Computed values

α-N [Pa-3, cubic]
functional: SevenNet-0+D3(BJ) (machine-learned potential)
remark: doubtful: the result may have an error that comes from the set-up or the analysis
lowest optical phonon at the zone centre (negative if imaginary): -31.86 cm⁻¹

Tl2SeSO5 [P1]
functional: DFT-PBEsol
lowest optical phonon at the zone centre (negative if imaginary): 30.54 cm⁻¹
mean electronic relative permittivity: 3.958
long-wavelength refractive index (mean over directions): 1.990

Ge6SiC [R3m], +1% uniaxial strain along [0001], other dimensions held
functional: MACE-MPA-0 (machine-learned potential)
lowest optical phonon at the zone centre (negative if imaginary): 48.67 cm⁻¹

Ge2BiSbTe5 [Cm, monoclinic]
functional: DFT-r2SCAN
lowest optical phonon at the zone centre (negative if imaginary): -63.76 cm⁻¹